Calculated properties

- NiHfF$_{6}$ (space group #225): PET-OMat-S (machine-learned potential) cell volume per atom 16 Å³/atom